Computed values

| formula | space group | functional | result |
|---|---|---|---|
| Cr₃MnSn₂ | P4mm | PBEsol+SOC | density of states within about 0.4 eV of the Fermi level 1.075 states/eV per atom |
| Cu₂AuSbSe₄ | I4̄2m | r²SCAN | density of states within about 0.4 eV of the Fermi level 0.309 states/eV per atom; highest zone-centre vibration of the computed cell 210.2 cm⁻¹ |
| Nb₃Mn₂Pd | P4/mmm | MS0 | density of states within about 0.4 eV of the Fermi level 0.574 states/eV per atom |
| ZrSi | Cmcm | MS-B86bl | density of states within about 0.4 eV of the Fermi level 0.404 states/eV per atom |
| LiCu₂BiS₄ | I4̄2m | DFT-LDA | density of states within about 0.4 eV of the Fermi level 0.533 states/eV per atom |
| Y6Zn3HgIn2 | I4mm | r²SCAN+SOC | density of states within about 0.4 eV of the Fermi level 0.654 states/eV per atom; energy of mixing from Y3Zn2In and Y3Hg2In in the P4/mmm structure 3.510 meV/atom |
| MoWFe8 | Cmmm | r²SCAN | density of states within about 0.4 eV of the Fermi level 0.690 states/eV per atom; spin polarisation near the Fermi level -5.42 %; highest zone-centre vibration of the computed cell 310.8 cm⁻¹; largest spin moment on one atom 2.768 μB; energy of mixing from MoFe4 and WFe4 in the I4/mmm structure 0.591 meV/atom |
| Co2Pt8ZnCd | I4/mmm | WC | density of states within about 0.4 eV of the Fermi level 0.853 states/eV per atom; spin polarisation near the Fermi level -27.38 %; largest spin moment on one atom 2.013 μB |